PBE0-D3(BJ)//ωB97X-D3(BJ) predicts that the gas-phase proton-transfer ligand exchange between WOF$_{4}$ and CH$_{3}$CH(CH$_{3}$)OH forming WO(CH$_{3}$CH(CH$_{3}$)O)F$_{3}$ + HF (remark: the same calculation in ωB97M-V missed its lab check on transition metals' reaction enthalpies) has a reaction enthalpy at 298 K of -6.3 kJ/mol.
r²SCAN with a full core hole predicts that an O atom (neighbours Zn at 1.94 Å (which has 4 O), Ga at 1.98 Å (5 O), Zn at 2.08 Å (4 O), Ga at 2.15 Å (5 O); 2.52 Å from the defect) at an O vacancy (charge +2; the missing O was bonded to 1 In and 2 Zn; nearest metals Zn at 2.0 Å, In at 2.0 Å, Zn at 2.1 Å, Ga at 3.5 Å and In at 3.7 Å) in In-Ga-Zn oxide (amorphous, 1:2:1 metal atomic ratio) (remark: such values missed their lab check; a learned potential made the glass; includes a lasting rearrangement of the glass) has a shift of the onset of the O K-edge absorption (relative to the same atom without the defect) of -0.43 eV and a shift of the centroid of the O K-edge absorption (relative to the same atom without the defect) of -0.04 eV.
transition-state theory on RPBE//r²SCAN+rVV10 predicts that the etch step CF3I(g) → CF3 (on 1 Ge) + I (on 1 Ge) (CF3I breaking its C-I bond) on bare Ge(111), with adatoms and rest atoms (2×2) (1.66 nm² cell) (remark: not checked against measurements) has a log10 of the rate of crossing the barrier in s⁻¹ (from the gas at 1 Torr, per free site, 25 °C) of -10.1, a log10 of the rate of crossing the barrier in s⁻¹ (from the gas at 1 Torr, per free site, 250 °C) of -5.2 and a log10 of the rate of crossing the barrier in s⁻¹ (from the gas at 1 Torr, per free site, 600 °C) of -2.3.
PBE0-D3(BJ) on r²SCAN+rVV10 geometries gives the reaction Si-CH3 + HBr → Si-Br + CH4 of one molecule with one Si-CH3 bond in amorphous SiC:H dielectric whose H atomic fraction is 42% (represented by Si$_{40}$C$_{44}$H$_{60}$) (at one 1.87 Å bond picked for a low transition state, with the attacked Si bonded to 1 H and 3 C, and the leaving C to 3 H and 1 Si at angles of 107°, 112° and 114° to the bond) (remark: barely checked against measurements; the glass is a bond-switching model; probably about 0.2 eV too low, to judge by coupled cluster on molecules; a higher saddle may lie on the way) a transition-state energy (relative to the free gas and the empty glass) of 0.70 eV and an activation barrier (from the molecule's lowest state beside the bond) of 0.74 eV.
RPBE at r²SCAN's lattice gives the Sc$_{\mathrm{Al}}$-B$_{\mathrm{Al}}$ associate in AlN (charge +1, Cs symmetry, local vibrational mode: the 2nd highest of 2) a harmonic wavenumber of 967 cm-1.
LDA predicts that wurtzite GaN co-doped with Mg (8.33% of cation sites) and Ti (8.33% of cation sites) ((0001) film at +2% biaxial strain, one quasi-random Ga40Mg4Ti4N48 cell, lowest unconstrained path found for polarization reversal in 48 formula units) (remark: not checked against measurements) has a switching barrier of 92.1 meV per formula unit.
PBEsol on r²SCAN+rVV10 geometries predicts that an MFM capacitor at V = 0 (film: Pca21 HfO$_{2}$ (111), both electrodes: Ru (0001)) (8 cation planes thick, hcp Ru strained to fit the film, abrupt single-domain model, polarization counted from cubic fluorite) (remark: the same calculation in HSE06 missed its lab check) has an electron barrier (interface that the polarization points away from) of 1.82 eV, an electron barrier (interface that the polarization points toward) of 2.04 eV, a hole barrier (interface that the polarization points away from) of 2.55 eV and a hole barrier (interface that the polarization points toward) of 2.33 eV.
RPBE ΔSCF on r²SCAN+rVV10 geometries predicts that a Cl atom (bonded to Ir of the surface) of reacted WOCl4 (split into Cl3OW (on Ir and O) and Cl (on Ir)) on Ir(111) with a quarter monolayer of O adsorbed at fcc hollows in a (2×2) pattern (coverage 0.98 per nm²) (remark: not checked against measurements; other products may be lower) has a core-level Cl 2p3/2 binding-energy shift (relative to Cl bonded to W in gaseous WOCl4, after adding the adsorbate-free surface's work function) of -3.45 eV.